Simulation summary

Compound & Symmetry & Functional & States at the Fermi level [per eV per atom] \\
\hline
tetragonal V4Zn & I4/mmm & r²SCAN & 1.00 \\
monoclinic K2YHfS4 & P2/m & r²SCAN & 0.31 \\
MgFe3Ru3P4 & P-6m2 & r²SCAN & 0.53 \\
tetragonal Ca2NiPt3Ge4 & P-4m2 & r²SCAN & 0.46 \\
monoclinic Fr2KCu2Cl6 & C2/m & r²SCAN+rVV10 & 0.67 \\
tetragonal CaFeRuB2 & I-4m2 & r²SCAN & 0.21 \\
monoclinic HfTi3Bi & C2/m & r²SCAN & 0.48 \\
Sr2MgCu6Zn & C2/m & r²SCAN & 0.42 \\
PuTcB4 & Pbam & r²SCAN & 0.52 \\
rhombohedral Ca3Mg7Zn2 & R-3m & r²SCAN & 0.59 \\
monoclinic Ca2AuGa2 & C2/m & r²SCAN & 0.58 \\
hexagonal Ba2Eu3Si7 & P-62m & r²SCAN & 0.43 \\